First-principles data

Q: What does PW91 give for a 2D form of H2MnO2 (isotropic in-plane strain of +1%)?
A: The electron affinity is 1.22 eV.

Task: estimate the HSEsol result for a 2D form of BiSbSe3 (remark: doubtful).
Answer: electron affinity 5.16 eV

Task: estimate the PBE+D3 result for a 2D form of Sb2SSeI2 (isotropic in-plane strain of +1.5%).
Answer: electron affinity 4.39 eV

Task: estimate the LDA result for a sheet of ZnGeBr5Cl.
Answer: electron affinity 5.65 eV

Task: estimate the r2SCAN result for a sheet of SnSe2.
Answer: electron affinity 5.23 eV

Task: estimate the PBE result for a 2D form of CdH2O2.
Answer: electron affinity 2.24 eV

Q: What does PBE give for a 2D form of BiSbSe2Te?
A: The electron affinity is 4.84 eV.

Q: What does PBE give for a 2D form of chromium(III) oxychloride?
A: The electron affinity is 4.94 eV.

Task: estimate the revPBE result for a 2D form of stannous sulfate.
Answer: electron affinity 3.36 eV

Task: estimate the PBE+D3 result for a 2D form of AsSbSe2Te.
Answer: electron affinity 4.68 eV

Task: estimate the LAK result for a 2D form of ordered MoS0.5Se1.5 (-3% uniaxial strain along the shortest lattice vector) (remark: doubtful).
Answer: electron affinity 3.60 eV

Q: What does PBEsol+D3(BJ) give for a 2D form of Ga5InTe6 (isotropic in-plane strain of +2.4%)?
A: The electron affinity is 3.91 eV.

Task: estimate the LDA result for a 2D form of tungsten telluride.
Answer: electron affinity 3.73 eV

Q: What does LDA give for a 2D form of tin(IV) sulfide (isotropic in-plane strain of +4.5%)?
A: The electron affinity is 5.61 eV.

Q: What does PBEsol give for a 2D form of gallium(II) sulfide?
A: The electron affinity is 3.70 eV.

Q: What does PBEsol give for a sheet of HfSnS4 (on the lattice of TiSnS4)?
A: The electron affinity is 6.28 eV.

Task: estimate the PBEsol result for a 2D form of Sn2TiZrSe8.
Answer: electron affinity 5.46 eV

Task: estimate the vdW-DF-cx result for a sheet of ScSbSeTe2 (remark: doubtful).
Answer: electron affinity 4.70 eV

Q: What does HSE03 give for a 2D form of antimony tritelluride (isotropic in-plane strain of +1.5%)?
A: The electron affinity is 4.41 eV.

Q: What does PBEsol give for a 2D form of zirconium nitride bromide (isotropic in-plane strain of -1%)?
A: The electron affinity is 4.41 eV.

Task: estimate the PBE result for a sheet of CaH4CdO4.
Answer: electron affinity 1.75 eV

Q: What does vdW-DF-cx give for a 2D form of TiZrHfSe6 (isotropic in-plane strain of +1.2%)?
A: The electron affinity is 5.40 eV.

Q: What does rev-vdW-DF2 give for a 2D form of ordered Hf0.75Ti0.25Se2 (+1% in-plane uniaxial strain perpendicular to the shortest lattice vector, other dimensions fixed)?
A: The electron affinity is 5.38 eV.

Q: What does r2SCAN give for a 2D form of ordered W0.5Mo0.5S2?
A: The electron affinity is 4.25 eV.